Simulation summary

At the HSE06 level, NiCu₂Al₄ (Cmmm) (constrained to the IrCu₂Al₄ lattice) shows a bulk modulus of 102 GPa.
At the PET-OMat-S (machine-learned potential) level, LaCu2Ga2 (P4/nmm) shows a bulk modulus of 82 GPa.
According to PET-OMat-S (machine-learned potential), KYFeCl6 (P312) has a bulk modulus of 16 GPa.
According to PET-OMat-S (machine-learned potential), Mg₂ZnAl (Amm2) has a bulk modulus of 49 GPa.
According to r2SCAN, full-Heusler TiRu₂Al has a bulk modulus of 226 GPa.
At the LDA level, Ru₄Zn₃Sn (I4/mmm) shows a bulk modulus of 225 GPa.
According to PBEsol, Gd₂Cu₂S₅ (P4₂/m) has a bulk modulus of 79 GPa.
According to HSE06, RbUF₆ (R-3) has a bulk modulus of 9 GPa.
According to r2SCAN, CdHg₃Zn₄Se₈ (P3m1) has a bulk modulus of 56 GPa.
According to PET-OMat-S (machine-learned potential), Ti₂Sn₃ (Fdd2) has a bulk modulus of 76 GPa.
According to r2SCAN, Zn₂SnSiP₄ (I-4) has a bulk modulus of 82 GPa.
According to PBEsol, Ca₂Ir₄CdSi₃ (P-4m2) has a bulk modulus of 156 GPa.
At the r2SCAN level, ZrCrAl6 (P4/mmm) (remark: doubtful) shows a bulk modulus of 106 GPa.
At the PET-OMat-S (machine-learned potential) level, TaMnPt₂ (I4/mmm) shows a bulk modulus of 200 GPa.
At the r2SCAN level, Ni₃Sn (Pm-3m) (constrained to the Ni₃Fe lattice) shows a bulk modulus of 362 GPa.
According to GFN1-xTB (tight binding), Nb₈Re (I4/mmm) has a bulk modulus of 100 GPa.